DFT results

With HSE06 hybrid DFT, we obtain for monoclinic zinc pyroarsenate (Zn$_{2}$As$_{2}$O$_{7}$) (C2/c) a calculated band gap of 4.20 eV. Calculations on a (001) slab of orthorhombic TiTa$_{2}$ON$_{4}$ (Cmcm) with r2SCAN meta-GGA yield an ionization energy of 5.21 eV.